{"formula": "Zr4HfCrN6", "sg": "C2/m, #12", "xc": "MACE-MPA-0 (machine-learned potential)", "remark": "without LO-TO splitting", "highest optical phonon frequency at Γ [1/cm]": 674}